Simulation summary

Within SCAN+rVV10, CaSn$_3$Se$_4$ (space group Pm$\bar{3}$m) is found to have a theoretical bandgap energy of 0.00 eV.

Within vdW-DF-cx, K$_2$YO$_6$Cl (space group Fm$\bar{3}$m) is found to have a theoretical bandgap energy of 0.31 eV.

Within HSE06, ZrNb$_2$Pd$_3$Zn$_6$ (space group Imm2) is found to have a theoretical bandgap energy of 0.00 eV.

RbTaF6 (space group Fm-3m) (-1% uniaxial strain along [001]) was studied in HISS, where its theoretical bandgap energy equals 9.89 eV.

Within DSH, CdIn$_2$SiN$_4$ (space group I$\bar{4}$2m) (at 5 GPa) is found to have a theoretical bandgap energy of 1.92 eV.

PdO2 (space group P-3m1) was studied in LDA (remark: doubtful: it relaxed to a cell whose proportions differ from the given one's by over 8%), where its theoretical bandgap energy equals 0.80 eV.

Within HISS, Al$_2$NiSi (space group P6$_3$/mmc) is found to have a theoretical bandgap energy of 0.00 eV.

CsLiCdS$_2$ (space group P3m1) was studied in LDA, where its theoretical bandgap energy equals 1.57 eV.

Rb$_2$MgC$_2$O$_6$ (space group R$\bar{3}$m) was studied in HSE06, where its theoretical bandgap energy equals 6.20 eV.

CaZnAsI (space group R-3m) was studied in r2SCAN0, where its theoretical bandgap energy equals 2.41 eV.

Within AM05, Ta2Hf2MoP5 (space group P-6m2) is found to have a theoretical bandgap energy of 0.00 eV.

Within PBEsol+D3(BJ), In$_4$GeSb$_2$S (space group I$\bar{4}$2m) is found to have a theoretical bandgap energy of 0.00 eV.

Mg$_2$Cd$_3$S$_4$Se (space group R3m) (+1.5% biaxial strain in the (10-10) plane, other dimensions held) was studied in DSH, where its theoretical bandgap energy equals 2.61 eV.

NbTe$_2$IBr (space group P$\bar{1}$) was studied in HSE06+D3(BJ), where its theoretical bandgap energy equals 0.63 eV.

Sc$_3$NiCu$_2$ (space group Cmmm) (at 4 GPa) was studied in v2-sregTM, where its theoretical bandgap energy equals 0.00 eV.

Within DD-r2SCANH, wurtzite ZnO (space group P6$_3$mc) (-1.5% biaxial strain in the (10-10) plane) is found to have a theoretical bandgap energy of 3.36 eV. Experimentally, unstrained ZnO (P63mc) has a band gap of 3.2 eV (300 K).